When HfTaGe (Pnma) is calculated with r²SCAN, the Hf 5d orbital occupancy per atom is 3.1, the mean energy of the filled hafnium 5d states measured from the Fermi level is -2.01 eV, the Ta 5d orbital occupancy per atom is 4.1, the mean energy of the filled tantalum 5d states measured from the Fermi level is -1.88 eV, the Ge 4s orbital occupancy per atom is 1.2 and the mean energy of the filled germanium 4s states measured from the Fermi level is -9.37 eV.

When C4S8Ta8V (R-3m) is calculated with r²SCAN, the Ta 5d orbital occupancy per atom is 3.8, the V 3d orbital occupancy per atom is 3.8, the mean energy of the filled vanadium 3d states measured from the Fermi level is -1.87 eV, the C 2p orbital occupancy per atom is 3.4, the mean energy of the filled carbon 2p states measured from the Fermi level is -5.11 eV and the S 3p orbital occupancy per atom is 4.5.

We ran r²SCAN on AlBi3Pd12 (P4/mmm) and found that its Bi 6p orbital occupancy per atom is 2.9 and its mean energy of the filled bismuth 6p states measured from the Fermi level is -4.80 eV.

We ran r²SCAN on Ce3LaN6Pr2 (C2/m) and found that its Ce 4f orbital occupancy per atom is 1.0, its mean energy of the filled cerium 4f states measured from the Fermi level is -1.13 eV, its Pr 5d orbital occupancy per atom is 1.6, its mean energy of the filled praseodymium 5d states measured from the Fermi level is -2.52 eV, its N 2p orbital occupancy per atom is 4.0 and its mean energy of the filled nitrogen 2p states measured from the Fermi level is -2.66 eV.

We ran r2SCAN+rVV10 on BiSc6Te5 (C2/m) and found that its Bi 6s orbital occupancy per atom is 1.7, its mean energy of the filled bismuth 6s states measured from the Fermi level is -11.70 eV, its Bi 6p orbital occupancy per atom is 4.0, its mean energy of the filled bismuth 6p states measured from the Fermi level is -3.06 eV, its Sc 3d orbital occupancy per atom is 2.0 and its mean energy of the filled scandium 3d states measured from the Fermi level is -2.79 eV.

When ErCoC2 (Amm2) is calculated with r²SCAN, the Er 5d orbital occupancy per atom is 2.0, the mean energy of the filled erbium 5d states measured from the Fermi level is -4.04 eV, the Co 3d orbital occupancy per atom is 7.8, the mean energy of the filled cobalt 3d states measured from the Fermi level is -1.89 eV, the C 2p orbital occupancy per atom is 3.3 and the mean energy of the filled carbon 2p states measured from the Fermi level is -5.24 eV.

When Ga8Ni3Zr3 (C2/m) is calculated with r²SCAN, the Zr 4d orbital occupancy per atom is 3.1, the mean energy of the filled zirconium 4d states measured from the Fermi level is -2.41 eV, the Ni 3d orbital occupancy per atom is 8.9, the mean energy of the filled nickel 3d states measured from the Fermi level is -2.11 eV, the Ga 4s orbital occupancy per atom is 1.0 and the mean energy of the filled gallium 4s states measured from the Fermi level is -7.23 eV.

When In3Pt3Sr (P63/m) is calculated with r²SCAN, the Pt 5d orbital occupancy per atom is 9.2, the mean energy of the filled platinum 5d states measured from the Fermi level is -3.17 eV, the In 5s orbital occupancy per atom is 1.3, the mean energy of the filled indium 5s states measured from the Fermi level is -5.75 eV, the In 5p orbital occupancy per atom is 1.9 and the mean energy of the filled indium 5p states measured from the Fermi level is -3.22 eV.

When B24Ca3Y (Cmmm) is calculated with r²SCAN, the Y 4d orbital occupancy per atom is 1.5, the mean energy of the filled yttrium 4d states measured from the Fermi level is -4.60 eV, the B 2p orbital occupancy per atom is 2.5 and the mean energy of the filled boron 2p states measured from the Fermi level is -5.44 eV.

We ran r²SCAN on MoCr5 (Cmmm) and found that its Mo 4d orbital occupancy per atom is 5.3, its mean energy of the filled molybdenum 4d states measured from the Fermi level is -2.88 eV, its Cr 3d orbital occupancy per atom is 5.0 and its mean energy of the filled chromium 3d states measured from the Fermi level is -2.47 eV.

When Bi2CrTi6 (P-62m) is calculated with r²SCAN, the Ti 3d orbital occupancy per atom is 2.9, the mean energy of the filled titanium 3d states measured from the Fermi level is -1.48 eV, the Cr 3d orbital occupancy per atom is 5.2, the mean energy of the filled chromium 3d states measured from the Fermi level is -2.10 eV, the Bi 6s orbital occupancy per atom is 1.7 and the mean energy of the filled bismuth 6s states measured from the Fermi level is -11.99 eV.

We ran r²SCAN on Mn2NbTi (Fm-3m) and found that its Ti 3d orbital occupancy per atom is 2.9, its mean energy of the filled titanium 3d states measured from the Fermi level is -1.80 eV, its Nb 4d orbital occupancy per atom is 4.4, its mean energy of the filled niobium 4d states measured from the Fermi level is -2.44 eV, its Mn 3d orbital occupancy per atom is 6.0 and its mean energy of the filled manganese 3d states measured from the Fermi level is -1.59 eV.

We ran r²SCAN on Cr3GaN (P21/m) and found that its Cr 3d orbital occupancy per atom is 4.8, its mean energy of the filled chromium 3d states measured from the Fermi level is -2.25 eV, its Ga 4s orbital occupancy per atom is 1.1, its mean energy of the filled gallium 4s states measured from the Fermi level is -7.19 eV, its Ga 4p orbital occupancy per atom is 2.5 and its mean energy of the filled gallium 4p states measured from the Fermi level is -3.24 eV.

We ran r2SCAN+rVV10 on C15H13ClN2O (P21) and found that its C 2p orbital occupancy per atom is 2.7, its band center ε_2p − E_VBM of occupied C states is -4.61 eV, its H 1s orbital occupancy per atom is 0.7, its band center ε_1s − E_VBM of occupied H states is -5.76 eV, its O 2p orbital occupancy per atom is 4.7 and its band center ε_2p − E_VBM of occupied O states is -2.78 eV.

We ran r²SCAN on GeTeZr2 (R3m) and found that its Te 5s orbital occupancy per atom is 1.7, its mean energy of the filled tellurium 5s states measured from the Fermi level is -12.62 eV, its Te 5p orbital occupancy per atom is 4.4 and its mean energy of the filled tellurium 5p states measured from the Fermi level is -4.32 eV.

We ran r2SCAN+U on F5Pu2 (Ibam) and found that its Pu 6d orbital occupancy per atom is 0.8, its mean energy of the filled plutonium 6d states measured from the Fermi level is -8.51 eV, its Pu 5f orbital occupancy per atom is 5.6, its mean energy of the filled plutonium 5f states measured from the Fermi level is -1.52 eV, its F 2p orbital occupancy per atom is 5.5 and its mean energy of the filled fluorine 2p states measured from the Fermi level is -7.89 eV.